Computed values

1. thermal atomic layer deposition of iridium on the Ir(111) surface from Ir(EtCp)(cod) followed by NH₃ and then H₂, doses: 10 Pa for 2 s then 100 Pa for 10 s then 100 Pa for 10 s, with 5 s purges, cod: 1,5-cyclooctadiene: a mean-field microkinetic model on optB88-vdW//rev-vdW-DF2 (worse than guessing on published processes) (remark: this model missed its lab check; the model has no sink for the precursor's carbon, so any that stays limits growth; self-limited growth, with solid C favoured) net Ir deposition per ALD cycle at 300 °C 0.39 atoms/nm², net Ir deposition per ALD cycle at 400 °C 1.2 atoms/nm²